When BaLaCuTe3 (#62) is calculated with a fit to the RPA's screening (on r²SCAN's bands), the range-separation parameter is 1.19 Å⁻¹. When ZrTi2C (#65) is calculated with r2SCAN meta-GGA, the rms Fermi velocity is 3.46 10⁵ m/s, the ωp (E ∥ a) is 3.08 eV, the plasma frequency for light polarized along b is 4.40 eV and the ωp,c is 4.08 eV. We ran DFT (PBEsol) on BaLa2O2 (#139) and found that its volume is 32.5 Å3/atom. When Sc3AgS (#62) is calculated with linear response in r²SCAN, the dimensionless e-ph coupling constant is 0.32. When ScCrSbO6 (#9) is calculated with r²SCAN+U (remark: without scattering by spins), the r2SCAN+U phonon thermal conductivity in the a direction at 300 K from Boltzmann transport theory is 7.24 W/m-K, the r2SCAN+U phonon thermal conductivity in the b direction at 300 K from the Boltzmann transport equation is 6.81 W/m-K, the c-axis lattice thermal conductivity at 300 K from the Boltzmann transport equation with r2SCAN+U is 5.57 W/m-K, the largest principal value of the r2SCAN+U BTE lattice thermal conductivity tensor at 300 K is 7.32 W/m-K and the directionally averaged isotopically pure lattice thermal conductivity κ_lat at 300 K from the Boltzmann transport equation with r²SCAN+U is 6.56 W/m-K. We ran HSE06 hybrid DFT on Na4Ca2MgGe2N6 (#12) and found that its calculated Eg is 2.87 eV. When cation-ordered orthorhombic ZnTiN2 is calculated with r2SCAN meta-GGA, the formation energy per atom is -1.07 eV/atom. We ran DFT (PBEsol) on the (100) surface of BaCuSn2 (Cmcm) and found that its surface formation energy is 0.74 J m-2.